compound  space group  case  theory  result
PdAg3Zn4  Pmna  -  r2SCAN  shortest Ag–Zn bond length 2.72 Å; shortest Pd–Zn bond length 2.72 Å
YbAg3P2S8  C2/c  -  r2SCAN  Ag 4d partial density of states at the Fermi level per eV per Ag atom 0.32; Yb 5d partial density of states at the Fermi level per eV per Yb atom 0.062; Yb 4f partial density of states at the Fermi level per eV per Yb atom 3.60; P 3p partial density of states at the Fermi level per eV per P atom 0.017; S 3p partial density of states at the Fermi level per eV per S atom 0.41
Pt2Cu3Zn  Cmmm  -  r2SCAN  Re(ε) at 633 nm -7.9; imaginary permittivity ε″ at 633 nm 19
C12H11CuIN3S2  P-1  -  r2SCAN+rVV10  single-crystal elastic constant C45 1.5 GPa; single-crystal elastic constant C46 -1.9 GPa; single-crystal elastic constant C56 2.0 GPa
Mg4PdSn  C2/c  -  r2SCAN  V/N 21.8 Å3/atom
ZnCrTeO6  P-31c  -  r2SCAN  density of states effective mass for electrons 12 m₀; conduction band effective density of states N_c at 300 K 1e+21 cm⁻³; energy offset of the next same-spin conduction band 0.00 eV; energy of the opposite-spin conduction band minimum above the CBM 1.27 eV; hole effective mass 3.9 m₀; density-of-states mass m_d* for holes 4.8 m₀
Hg4GeS6  Cc  -  r2SCAN+rVV10  V/N 23.6 Å3/atom
Rb5InPb8  R-3m  -  r2SCAN  CBM effective mass 0.28 m₀
K6SnF12  R-3  Mössbauer signal from 119Sn nuclei  r2SCAN  Sn isomer shift δ (vs. CaSnO3 or SnO2) -0.26 mm/s; nuclear quadrupole splitting of Sn -0.27 mm/s; V_zz at the Sn nucleus 3.29 ×10²¹ V/m²; η of the EFG at Sn 0.00
Rb3GdBr2Cl4  C2  -  r2SCAN+rVV10  occupied Br 4p band center relative to the valence band maximum -0.57 eV; number of electrons in occupied 3p states per Cl atom 5.6; occupied Cl 3p band center relative to the valence band maximum -1.25 eV
Na4Pa3NpN8  R-3m  -  r2SCAN  formation energy from the elements -1.35 eV/atom
Ba3Cu2Al2F16  P21  -  r2SCAN+U  number of electrons in occupied 2p states per F atom 5.7; occupied F 2p band center relative to the valence band maximum -2.69 eV
Ti2MoGe  P4/mmm  -  r2SCAN  V_zz at the Ti nucleus -1.47 ×10²¹ V/m²; η of the EFG at Ti 0.00; magnitude of the Ti quadrupole coupling constant 8.77 MHz; highest NQR transition frequency for Ti 1.88 MHz; V_zz at the Mo nucleus 8.59 ×10²¹ V/m²; η of the EFG at Mo 0.00
ScPS4  P2_1/c  -  r2SCAN+rVV10  avg. Bader vol. (Sc) 10.5 Å3; avg. Bader vol. (P) 9.6 Å3; avg. Bader vol. (S) 27.7 Å3
Y2Au6In  P-3m1  -  r2SCAN  ε_2 at 0.5 eV excluding the intraband (Drude) term 99; ε_2 at 0.75 eV excluding the intraband (Drude) term 85; ε_2 at 1 eV excluding the intraband (Drude) term 45; ε_2 at 1.25 eV excluding the intraband (Drude) term 29; ε_2 at 1.5 eV excluding the intraband (Drude) term 21; ε_2 at 2 eV excluding the intraband (Drude) term 16
CoCrGeO6  P42nm  -  r2SCAN+U  number of electrons in occupied 4p states per Ge atom 0.9; centre of gravity of the occupied Ge 4p states with respect to the Fermi energy -5.57 eV; number of electrons in occupied 2p states per O atom 4.9; centre of gravity of the occupied O 2p states with respect to the Fermi energy -3.64 eV
MnMo2Se4S2  Cc  -  r2SCAN+rVV10 shifted to the HSE06 gap  calculated excess of the optical onset over the energy gap 0.60 eV; direct absorption edge (α = 10 μm⁻¹) 1.91 eV; direct optical absorption coefficient α at λ = 589 nm 18 per μm; limiting efficiency of a 0.5-micrometre-thick solar cell based on the direct absorption spectrum 11.5 %
Ti6Rh5Zn  C2/m  -  r2SCAN  avg. Bader vol. (Ti) 10.0 Å3; avg. Bader vol. (Rh) 20.6 Å3; avg. Bader vol. (Zn) 15.7 Å3
SrTaO3  Pnma  -  r2SCAN  L* value 62; colour parameter a* 43; b* value 51; CIELAB chroma 67
CsTlPuO4  Imma  -  r2SCAN  Pu-site μ_spin magnitude (incl. SOC) 1.77 Bohr magnetons
Ca3Mg2Rh  C2/c  -  r2SCAN  free-carrier plasma frequency 3.44 eV; v_F,rms 4.40 ×10⁵ m/s; λ × ρ_0 19.5 ×10⁻¹⁶ Ω m²; min. plasma freq. 3.10 eV; largest principal plasma frequency 3.77 eV; product of bulk resistivity and mean free path (ρ_0λ) along the optimal axis 17.1 ×10⁻¹⁶ Ω m²
BaAu10Bi  Pmmm  -  r2SCAN  V_zz at the Ba nucleus 8.07 ×10²¹ V/m²; η of the EFG at Ba 0.20; magnitude of the Ba quadrupole coupling constant 46.1 MHz; highest NQR transition frequency for Ba 23.2 MHz; V_zz at the Bi nucleus -25.9 ×10²¹ V/m²; η of the EFG at Bi 0.19
K3InCl6  P2_1/c  -  r2SCAN+rVV10  electron effective mass m_e* at 2° from c 0.68 m₀; m_e*[010] 0.82 m₀; electron effective mass m* along a direction tilted 2° from the reciprocal axis a* 1.2 m₀
Yb2PdWO6  C2/m  -  r2SCAN+U  Yb atomic magnetic moment μ(Yb) 0.52 Bohr magnetons; Pd atomic magnetic moment μ(Pd) 0.68 Bohr magnetons
C11H11IN2O2  P-1  -  r2SCAN+rVV10  V_zz at the I nucleus 108 ×10²¹ V/m²; η of the EFG at I 0.06; magnitude of the I quadrupole coupling constant 1796 MHz; highest NQR transition frequency for I 538 MHz
Ca5YAu6  Immm  -  r2SCAN  bulk modulus K 60 GPa
Ca2CrZrO6  P2_1/c  -  r2SCAN+U  saturation magnetization 0.20 T
PtCu3Zn  C2/m  -  r2SCAN  Re(ε) at 633 nm -9.9; imaginary permittivity ε″ at 633 nm 12
C3H16F7N  P63  -  HSE06  calculated VBM–CBM gap 9.47 eV
YSc2Ni4Ge4  Immm  -  r2SCAN  single-crystal elastic constant C11 235 GPa; single-crystal elastic constant C12 84.1 GPa; single-crystal elastic constant C13 80.6 GPa; single-crystal elastic constant C22 268 GPa; single-crystal elastic constant C23 59.5 GPa; single-crystal elastic constant C33 264 GPa
Pr6Si4S17  P-1  -  r2SCAN  Bader partial charge averaged over Pr sites 2.03 e; Bader partial charge averaged over Si sites 2.71 e; Bader partial charge averaged over S sites -1.35 e
Ba(NH3)2S2  P-1  -  r2SCAN+SOC  valence-band spin splitting Δ_v 0.00 meV; coefficient α of the SOC-induced valence-band spin splitting 0.00 eV Å; conduction-band spin splitting Δ_c 0.00 meV; CB spin-splitting coefficient α 0.00 eV Å